Ti3Pt3Ge2Si [I-4m2], (100) surface, 8.4 Å film | DFT (PBEsol) | IP 4.36 eV